DFT results

Crystal & Case & Theory & Remark & Result \\
\hline
amorphous InGaZnO4 of low density (4.75 g/cm³) & O atom (bonded to 1 In and 2 Ga; 3.71 Å from the defect) at interstitial H (charge -1; as H on metal; nearest metals In at 1.7 Å, In at 3.0 Å, Ga at 3.2 Å, In at 3.3 Å and Zn at 3.6 Å) & HSE06 on r2SCAN geometries & such values missed their lab check; a learned potential made the glass; usually not the lowest form at this charge & quadrupole coupling C_Q of ¹⁷O 4.30 MHz \\
amorphous InGaZnO_x (In/Ga/Zn molar ratio 3/2/1) & O atom (bonded to 2 In and 2 Ga; 3.06 Å from the defect) at interstitial H (charge +1; as a hydroxyl; nearest metals In at 2.4 Å, In at 2.6 Å, Ga at 2.6 Å, Ga at 2.6 Å and Zn at 2.7 Å) & LAK on r2SCAN geometries & such values missed their lab check; a learned potential made the glass & quadrupole coupling C_Q of ¹⁷O 3.08 MHz \\
amorphous In-Ga-Zn oxide (In:Ga:Zn = 1:2:1) & O atom (bonded to 1 In, 1 Ga and 1 Zn; 3.58 Å from the defect) at interstitial H (charge -1; as a hydroxyl; nearest metals Zn at 2.4 Å, Ga at 2.5 Å, Zn at 2.6 Å, Ga at 2.7 Å and Zn at 2.7 Å) & LAK on r2SCAN geometries & such values missed their lab check; a learned potential made the glass; it may ionize in a larger cell; metals trap two of the electrons, and in HSE06 such forms are almost never as stable as charge +1 & quadrupole coupling C_Q of ¹⁷O 5.60 MHz \\
amorphous-phase Ga$_2$O$_3$ & O atom (bonded to 3 Ga at 1.88 to 1.99 Å), melt-quench model no. 1, without defects & r2SCAN meta-GGA & such values missed their lab check; a learned potential made the glass & quadrupole coupling C_Q of ¹⁷O -3.24 MHz; field-gradient asymmetry η 0.85 \\
amorphous InGaZnO_x (In/Ga/Zn molar ratio 3/1/2) & O atom (bonded to 2 In and 2 Zn; 2.94 Å from the defect) at an O vacancy holding one H (charge +1; as H on metal; the missing O was bonded to 3 In and 1 Zn; nearest metals Zn at 1.8 Å, In at 2.1 Å, In at 2.5 Å, In at 2.6 Å and Zn at 3.6 Å) & HSE06 on r2SCAN geometries & such values missed their lab check; a learned potential made the glass & quadrupole coupling C_Q of ¹⁷O -2.84 MHz \\
amorphous InGaZnO_x (In/Ga/Zn molar ratio 2/1/1) & O atom (bonded to 1 In, 1 Ga and 2 Zn at 1.87 to 2.13 Å), melt-quench model no. 6, without defects & HSE06 on r2SCAN geometries & such values missed their lab check; a learned potential made the glass & quadrupole coupling C_Q of ¹⁷O 2.70 MHz \\
amorphous InGaZnO_x (In/Ga/Zn molar ratio 1/1/2) & O atom (bonded to 4 Zn at 1.96 to 2.09 Å), melt-quench model no. 3, without defects & r2SCAN with semicore states & such values missed their lab check; a learned potential made the glass & quadrupole coupling C_Q of ¹⁷O 4.56 MHz \\
amorphous InGaZnO_x (In/Ga/Zn molar ratio 3/1/1) & O atom (bonded to 3 In and 1 Zn at 2.11 to 2.24 Å), melt-quench model no. 4, without defects & r2SCAN meta-GGA & such values missed their lab check; a learned potential made the glass & quadrupole coupling C_Q of ¹⁷O -2.96 MHz; field-gradient asymmetry η 0.54 \\
amorphous InGaZnO_x (In/Ga/Zn molar ratio 1/3/2) & O atom (bonded to 2 In and 1 Ga at 1.80 to 2.09 Å), melt-quench model no. 4, without defects & LAK on r2SCAN geometries & such values missed their lab check; a learned potential made the glass & quadrupole coupling C_Q of ¹⁷O 4.05 MHz \\
amorphous In-Zn-O with In:Zn = 1:1 & O atom (neighbours Zn at 2.00 Å (which has 3 O), Zn at 2.02 Å (5 O), In at 2.06 Å (5 O), In at 2.14 Å (5 O); 2.75 Å from the defect) at an O vacancy holding one H (charge +1; as H on metal; the missing O was bonded to 3 In and 1 Zn; nearest metals Zn at 1.9 Å, In at 2.2 Å, In at 2.6 Å, In at 2.7 Å and Zn at 2.7 Å) & HSE06 on r2SCAN geometries & such values missed their lab check; a learned potential made the glass & quadrupole coupling C_Q of ¹⁷O -2.47 MHz; field-gradient asymmetry η 0.85 \\
amorphous InGaZnO_x (In/Ga/Zn molar ratio 5/1/6) & O atom (bonded to 1 In and 3 Zn; 2.41 Å from the defect) at interstitial H (charge +1; as a hydroxyl; nearest metals Zn at 2.2 Å, Zn at 2.3 Å, Zn at 2.4 Å, In at 2.8 Å and In at 2.9 Å) & LAK on r2SCAN geometries & such values missed their lab check; a learned potential made the glass; the sign means little, as η is near 1 & quadrupole coupling C_Q of ¹⁷O 1.71 MHz \\
amorphous InGaZnO_x (In/Ga/Zn molar ratio 2/2/1) & O atom (bonded to 2 In and 1 Ga; 3.26 Å from the defect) at interstitial H (charge +1; as a hydroxyl; nearest metals In at 2.3 Å, Ga at 2.6 Å, In at 2.6 Å, In at 2.7 Å and Ga at 2.9 Å) & LAK on r2SCAN geometries & such values missed their lab check; a learned potential made the glass & quadrupole coupling C_Q of ¹⁷O 5.31 MHz \\
amorphous In-Ga-Zn oxide (In:Ga:Zn = 10:1:1) & O atom (bonded to 3 In; 3.57 Å from the defect) at interstitial H (charge -1; as a hydroxyl; nearest metals In at 2.4 Å, In at 2.5 Å, In at 2.6 Å, In at 2.9 Å and In at 3.1 Å) & LAK on r2SCAN geometries & such values missed their lab check; a learned potential made the glass; it may ionize in a larger cell; metals trap two of the electrons, and in HSE06 such forms are almost never as stable as charge +1 & quadrupole coupling C_Q of ¹⁷O 4.61 MHz \\
amorphous Ga-Zn-O with Ga:Zn = 2:1 & O atom (bonded to 1 Ga and 2 Zn; 2.25 Å from the defect) at an O vacancy holding one H (charge -1; as H on metal; the missing O was bonded to 2 Ga and 1 Zn; nearest metals Ga at 1.4 Å, Zn at 1.5 Å, Ga at 2.1 Å, Zn at 3.1 Å and Ga at 3.3 Å) & LAK on r2SCAN geometries & such values missed their lab check; a learned potential made the glass; metals trap two of the electrons, and in HSE06 such forms are almost never as stable as charge +1 & quadrupole coupling C_Q of ¹⁷O 4.27 MHz \\